Computed values

Crystal, Symmetry, System, Theory, Formation enthalpy [eV]
MgZnSn₂O₆, "R3, No. 146", "Zn_Sn[0] (site 2 of 2), pure-element reservoirs, 40-atom supercell", PBEsol, 4.29